Simulation summary

crystal & space group & case & method & remark & result \\
\hline
MnRh2Y & P4/mmm & - & WC & - & magnetic moment per atom 1.13 μB per atom \\
Co4Sn & R-3m & - & PET-OMat-S (machine-learned potential) & - & C44 59.45 GPa; Poisson's ratio (Hill) 0.385; polycrystalline longitudinal elastic wave velocity vl 4.547 km/s; transverse sound velocity vt of the polycrystalline aggregate 1.966 km/s; elastic Debye temperature θD 278.2 K \\
CoMnTi6 & Cmmm & - & BEEF-vdW & - & D(E) averaged from about 0.4 eV below to about 0.4 eV above EF 1.285 states/eV per atom \\
MoN6W5 & P3m1 & +1% (0001) biaxial strain & BEEF-vdW & - & D(E) averaged from about 0.4 eV below to about 0.4 eV above EF 0.714 states/eV per atom; strain energy per atom 2.895 meV per atom; average in-plane stress (tensile positive) 4.003 GPa \\
Co3Ge4Ni5 & P3m1 & - & revTPSS & doubtful: it includes the strain energy of another functional's geometry & formation enthalpy -0.31 eV per atom \\
Pt5Yb & P6/mmm & - & PET-OMat-S (machine-learned potential) & - & Hill shear modulus 75.46 GPa; Hill Young's modulus EH 199.7 GPa; C11 278.1 GPa; C12 144.8 GPa; C13 124.3 GPa; C33 353.1 GPa \\
La2O6ScY & P2_1/c & - & PBEsol & - & V/N 14.0 Å³ per atom \\
B2BaGa2O7 & Cmcm & - & LDA & doubtful & hole effective mass (harmonic mean over directions) 2.291 m_0 \\
Ag2Ca2SSe4Zr & Cm & - & PBEsol & - & formation enthalpy -1.20 eV per atom \\
In4AsSb3 & Pc & - & WC & doubtful: it includes the strain energy of another functional's geometry & ΔE relative to the Pmm2 configuration 0.060 meV per atom \\
Cr2NiSe6Ti & R3 & - & PET-OMat-S (machine-learned potential) & - & Hill shear modulus 31.87 GPa; Hill Young's modulus EH 83.27 GPa; C11 107.5 GPa; C12 55.52 GPa; C13 52.44 GPa; C33 109.8 GPa \\
Sr2Mg2ZnCu3Si4 & Cm & - & vdW-DF3-opt1 & - & V/N 18.2 Å³ per atom \\